- GaN, V_N–Mn_Ga center, charge -1, spin 2, about C1 symmetry, nucleus: Ga with 3 N at 1.97 to 2.02 Å, 2.76 Å from the atom with the most spin: PBEsol on HSE06 geometries (remark: may be spin-contaminated) quadrupole coupling eQVzz/h of ⁶⁹Ga 12.3 MHz, net spin on the atom (in its Voronoi cell) -0.113 electrons
- monoclinic Ga2O3, Zr_Ga–Li_Ga center, charge 0, spin 1/2, on the Ga site with 4 O at a mean 1.84 Å and the Ga site with 6 O at a mean 2.00 Å, about C1 symmetry, nucleus: Ga with 4 O at 1.83 to 1.86 Å, 3.28 Å from the atom with the most spin: DD-PBE0 on HSE06 geometries (remark: the sign means little, as η is near 1) quadrupole coupling eQVzz/h of ⁶⁹Ga 16.2 MHz